Within transition-state theory on r2SCAN+rVV10, the reaction GeH3C4H9(g) → GeH2C4H9* + H* (dissociative adsorption; GeH2C4H9 goes to the Ge adatom and H to the Ge rest atom) at an adatom and the nearest rest atom (bare Ge and bare Ge) on clean Ge(111)-2×2 adatom surface (1.66 nm² simulation cell) (remark: this method missed its lab check on barriers) is found to have a log₁₀ of the first-order rate constant for reaction from the adsorbed state, in s⁻¹, at 300 °C of 4.5, a log₁₀ of the first-order rate constant for reaction from the adsorbed state, in s⁻¹, at 400 °C of 5.7 and a log₁₀ of the first-order rate constant for reaction from the adsorbed state, in s⁻¹, at 500 °C of 6.5. The reaction O-H* + WF6 → O-WF5* + HF (first ligand exchange) on α-quartz SiO2(0001) with 9.7 geminal silanols per nm² (computational cell spanning 1.44 nm^2) was studied in transition-state theory on r2SCAN+rVV10 (remark: this method missed its lab check on barriers; a lower path may exist), where its log10 of the first-order rate constant in s⁻¹ for barrier crossing from the adsorbed state at 300 °C equals 4.6 and its log10 of the first-order rate constant in s⁻¹ for barrier crossing from the adsorbed state at 400 °C equals 5.5. Within transition-state theory on r2SCAN+rVV10, the reaction Si-H* + Sn(iPr)(NMe2)3 → Si-Sn(iPr)(NMe2)2* + HNMe2 (ligand exchange on a hydrogen-ended surface) on H/Si(100)-(2×1) with one H at each end of every dimer (computational cell spanning 1.18 nm^2) (remark: not checked against measurements) is found to have a log10 of the first-order rate constant in s⁻¹ for barrier crossing from the adsorbed state at 100 °C of 8.4, a log10 of the first-order rate constant in s⁻¹ for barrier crossing from the adsorbed state at 200 °C of 9.3, a log10 of the first-order rate constant in s⁻¹ for barrier crossing from the adsorbed state at 300 °C of 9.9 and a log10 of the first-order rate constant in s⁻¹ for barrier crossing from the adsorbed state at 400 °C of 10.3. Within transition-state theory on rev-vdW-DF2//r2SCAN+rVV10, the reaction O-SiH(NMe2)2* + H2O → O-SiH(NMe2)(OH)* + HNMe2 (co-reactant's ligand exchange; following O-H* + SiH(NMe2)3 → O-SiH(NMe2)2* + HNMe2; the grafted Si is bonded to one O of the surface) on hydroxylated α-Al2O3(0001), with 15.3 bridging OH per nm² (1.37 nm² cell) (remark: r2SCAN+rVV10 missed its lab check on barriers; a higher saddle may lie on the way) is found to have a log10 of the first-order rate constant in s⁻¹ for barrier crossing from the adsorbed state at 300 °C of -3.7 and a log10 of the first-order rate constant in s⁻¹ for barrier crossing from the adsorbed state at 400 °C of -1.4. The etch step (*N)2(*NH)Sn(NH2) + HF(g) + H2O(g) → (*N)2(*NH)SnF + H2O(g) + NH3(g) (HF replacing NH2, with H2O as the proton's relay; Sn in place of the reacting Si atom) on β-Si3N4(0001) with NH2 and NH coverages of 6.0 and 6.0 nm⁻² (lateral cell size: 1.50 nm²) was studied in transition-state theory on rev-vdW-DF2//r2SCAN+rVV10 (remark: r2SCAN+rVV10 missed its lab check on barriers; a proton is already shared or passed in the adsorbed state; the products lie above the transition state), where its base-10 logarithm of the first-order rate constant in s⁻¹ for reaction of the adsorbed reactant at 25 °C equals 7.0, its base-10 logarithm of the first-order rate constant in s⁻¹ for reaction of the adsorbed reactant at 250 °C equals 9.3 and its base-10 logarithm of the first-order rate constant in s⁻¹ for reaction of the adsorbed reactant at 600 °C equals 10.6. Within transition-state theory on RPBE//r2SCAN+rVV10, the etch step (*Ge)2(*GeH)Si(OH) + H2O(g) + H2O(g) → (*Ge)2Si(OH)2 + *GeH2 + H2O(g) (H2O breaking the Si-Ge dimer bond, with a second H2O as the proton's relay) on Si0.5Ge0.5(100) surface with OH on the Si atom and H on the Ge atom of every dimer, on alternating sides of the dimer row (at the Si atom initially bonded to one O (1.66 Å) and three Ge (2.39, 2.39, 2.46 Å), 2.46 Å bond cleaved, 1.22 nm² surface cell) (remark: r2SCAN+rVV10 missed its lab check on barriers; a higher saddle may lie on the way; one random arrangement of the alloy) is found to have a base-10 logarithm of the first-order rate constant in s⁻¹ for reaction of the adsorbed reactant at 25 °C of -11.2, a base-10 logarithm of the first-order rate constant in s⁻¹ for reaction of the adsorbed reactant at 250 °C of -1.9 and a base-10 logarithm of the first-order rate constant in s⁻¹ for reaction of the adsorbed reactant at 600 °C of 3.0.